First-principles data

r2SCAN gives a bismuth dopant on a gallium site in Al7GaN8 in No. 8 (ordered alloy) a nearest-neighbour distance dNN of Bi (neighbour: N), charge -1 of 2.25 Å and an off-centre displacement of the Bi atom at charge -1 of 0.27 Å.